First-principles data

CsSmMnBr₆ (space group P312) / HSE06 hybrid DFT (remark: 4f levels left out) / calculated band gap E_g: 4.70 eV